At the r2SCAN meta-GGA level, an In atom (bonded to 4 O; 3.43 Å from the defect) at an O vacancy holding one H (charge -1; as H on metal; the missing O was bonded to 2 In and 2 Zn; nearest metals Zn at 1.8 Å, In at 2.0 Å, Zn at 2.3 Å, In at 2.7 Å and In at 3.7 Å) in non-crystalline In–Ga–Zn oxide with [In]:[Ga]:[Zn] = 5:1:6 (remark: such values missed their lab check, which had only other elements; a learned potential made the glass; it may ionize in a larger cell; metals trap two of the electrons, and in HSE06 such forms are almost never as stable as charge +1; the sign means little, as η is near 1) shows a quadrupole coupling constant C_Q of ¹¹⁵In of -226 MHz and an electric-field-gradient (EFG) asymmetry η of 0.90.
At the r2SCAN meta-GGA level, CaMgPb (#62) (r2SCAN-optimized geometry with lattice parameters b < a < c) (remark: its Fermi surface is small, so slight doping could change this greatly) shows an average carrier speed at the Fermi level of 2.63 ×10⁵ m/s.
At the r2SCAN+rVV10 with PBEsol's Born charges and ε∞ level, Al-doped rutile TiO2 with 2 Al replacing Ti and 1 O vacancy per 8 formula units (most stable configuration found, (110)-oriented film coherently strained on MoO2, P1 symmetry, axes of the ideal rutile cell with a ≤ b, monodomain, 0 K, fixed strain) (remark: this method missed its lab check; the cell is polar, so this may be a frozen ferroelectric's response; undoped rutile TiO2 comes out much too soft) shows a lowest principal static k-value of 24.7, a middle eigenvalue of ε_static of 51.2 and a static relative permittivity εr (maximum principal value) of 63.6.
At the LAK on r2SCAN geometries level, an O atom (bonded to 3 In and 1 Ga; 3.95 Å from the defect) at an O vacancy (charge 0; the missing O was bonded to 3 In and 1 Ga; nearest metals In at 1.4 Å, Ga at 2.1 Å, In at 2.3 Å, In at 2.6 Å and Zn at 3.3 Å) in non-crystalline In–Ga–Zn oxide with [In]:[Ga]:[Zn] = 3:2:1 (remark: such values missed their lab check; a learned potential made the glass; it may ionize in a larger cell) shows an electric quadrupole coupling constant C_Q of the O-17 nucleus of 1.79 MHz.
At the r2SCAN+rVV10 level, one Ga atom on a free-standing 1H-MoS2 sheet with a MoS3 vacancy complex cut from the top side, three S neighbours of the missing Mo being absent (adatom site after deposition from below) (remark: this method missed its lab check) shows an out-of-plane position relative to the sheet centre plane of -2.72 Å.
According to RPBE//rev-vdW-DF2, the Cl-transfer step from adsorbed SiCl(CH3)3 to the Ru(0001) surface, SiCl(CH3)3* → Si(CH3)3* + Cl* (remark: the reactant is unbound in this method, so this means little) has a forward activation barrier from the adsorbed reactant of 0.87 eV.
According to B2GP-PLYP-D3(BJ)//ωB97X-D3(BJ), the gas-phase ion-pair formation e⁻ + PhNHMe → Ph⁻ + NHMe⁺ (rearranged) + e⁻ (parent molecule: N-methylaniline) (remark: not checked against measurements) has a thermodynamic energy threshold E_thr at 0 K of 9.16 eV.
At the r2SCAN-D4//PBE0-D3(BJ) level, the gas-phase reaction InCp + HF → InF + CpH (remark: not checked against measurements; the saddle lies below the separated products; the barrier from the reactants' complex may be much higher) shows an enthalpy of activation, ΔH‡, at T = 298 K for a single step, with separated reactants as the zero of enthalpy of 1.1 kJ/mol.
At the rev-vdW-DF2 level, CH2CHC adsorbed on Rh(111) (remark: this method missed its lab check) shows a formation energy ΔEf with respect to gaseous CH4 and H2 of 2.57 eV.
At the HSE06 (partly with r2SCAN force constants) + T-matrix and Boltzmann transport level, an As substitutional on N (As_N) in alpha-GaN (neutral defects, 1 × 10²⁰ cm⁻³, directionally averaged) (remark: the same calculation in r2SCAN missed its lab check) shows a κL (300 K, boundary MFP 20 nm) of 16.7 W/mK, a κL (300 K, boundary MFP 100 nm) of 36.6 W/mK and a κL (300 K, boundary MFP 1000 nm) of 70.1 W/mK.
According to B2GP-PLYP-D3(BJ)//ωB97X-D3(BJ), gaseous CF3C≡CH (name: 3,3,3-trifluoropropyne) (remark: not checked against measurements; the ion is at best metastable) has a vertical detachment energy (VDE) of the anion of 1.21 eV.
According to DFT (PBEsol), the tetragonal P42/nmc phase of HfO2 with 75% Zr on cation sites, the dopants filling neighbouring cation planes one after another, planes normal to the polar phase's b axis (no external stress, supercell composition Zr24Hf8O64) (remark: not checked against measurements) has a ⟨ε∞⟩ of 5.49.